First-principles data

- m-hafnium oxide, (Sr_{Hf} + Li_{i}) complex, charge 0, spin 1/2, about C1 symmetry, nucleus: Hf with 7 O at 2.02 to 2.70 Å and 1 Li at 2.57 Å, 2.7 Å from the atom with the most spin: HSE06 (remark: this charge is never the stable one; the isotropic part lacks core polarization) isotropic component of the ¹⁷⁷Hf hyperfine tensor -15.9 MHz, axial part (A∥ − A_iso)/2 of the ¹⁷⁷Hf hyperfine tensor -0.41 MHz
- α-cristobalite SiO2(101) surface with 4.9 single silanol groups per nm², band of the antisymmetric Ru-C stretch of C bonded to O and Ru (one mode per cell) at the reacting site before the step O-Ru(C5H5)(CO)2* + H2O → O-Ru(OH)(CO)2* + CpH (earlier: RuCpEt(CO)2 binds at O-H and loses Et as C2H6), A_cell = 1.6 nm²: rev-vdW-DF2 (remark: such values missed their lab check in r2SCAN+rVV10) harmonic vibrational wavenumber ν̃ 490 cm-1